DFT results

Task: estimate the PBEsol (partly with r2SCAN force constants) + T-matrix and Boltzmann transport result for interstitial F in ZnInGaO4 (space group R3m) (ordered model, charge -1, no free-carrier scattering, 1e20 defects/cm³) (remark: the same calculation in r2SCAN missed its lab check on dopants that give free carriers; the defect's scattering is probably a little low; the real, disordered material conducts heat much less well).
Answer: average phonon-defect scattering rate at 1 THz 0.55 ns⁻¹ and average phonon-defect scattering rate at 1.5 THz 3.3 ns⁻¹